[DFT-r2SCAN] α-silicon nitride, P substituting for N (P_N), Wyckoff 6c, CN = 3 (Si), d_avg = 1.73 Å: unpaired-spin count for q = +2 = 0.0, unpaired-spin count for q = +1 = 1, unpaired-spin count for q = 0 = 0.0, unpaired-spin count for q = -2 = 0.0, m_loc(P), q = +1, PAW-sphere projection = 0.34 μ_B
[r²SCAN ΔSCF on r²SCAN+rVV10 geometries] half-monolayer (2×1) phase of O in triply coordinated sites on Mo(110), C atom (bonded to 3 H and Si; one of 3 alike) of intact adsorbed SiHMe3, adsorbed at a surface density of 0.89 × 10¹⁴ per cm² (remark: not checked against measurements; at best metastable, as a reacted form is lower; the hole is probably overscreened in this small cell): core-level C 1s binding-energy shift (relative to C bonded to 3 H and Si in gaseous SiHMe3, after adding the adsorbate-free surface's work function) = -0.60 eV, final-state (screening) part of the C 1s shift (relative to C bonded to 3 H and Si in gaseous SiHMe3, after adding the adsorbate-free surface's work function) = -1.64 eV
[harmonic transition-state theory on RPBE//rev-vdW-DF2] elementary step TiI4* + AlH3* → AlH3I* + TiI3* on the Al-terminated (110) surface of γ-TiAl (remark: a bond is so stretched that an adsorbate may be little more than its pieces; may include the slab's own magnetism; only an estimate, as no saddle converged; further bonds break past the saddle): log10 of the reverse rate coefficient in s⁻¹ per surface site at 300 °C, for unit coverages of the reacting species = -1.8
[transition-state theory with Eckart tunneling on PBE0-D3(BJ)//ωB97X-D3(BJ)] the gas-phase reaction MoCl5 + cyclo[NHSiH2NHSiH2] → Mo(cyclo[NSiH2NHSiH2])Cl4 + HCl, second reactant: a molecular model of a silazane ring of two Si; surface modeled: silicon nitride (remark: not checked against measurements; a structure keeps a stray imaginary mode): log₁₀ of the rate coefficient in cm³ molecule⁻¹ s⁻¹ at 100 °C in the high-pressure limit = -13.4, log₁₀ of the rate coefficient in cm³ molecule⁻¹ s⁻¹ at 200 °C in the high-pressure limit = -13.8, log₁₀ of the rate coefficient in cm³ molecule⁻¹ s⁻¹ at 300 °C in the high-pressure limit = -14.1, log₁₀ of the rate coefficient in cm³ molecule⁻¹ s⁻¹ at 400 °C in the high-pressure limit = -14.2